First-principles data

SnF2Br2 [Cmmm, orthorhombic], (010) plane strained biaxially by +2.4%, remaining dimensions unchanged by GLLB-SC => electron effective mass 0.49 m_e
MgBiVO5 [P21/c], +2.4% biaxial strain in the (001) plane, other dimensions held by DFT (PBEsol) (remark: doubtful) => electron effective mass 2.80 m_e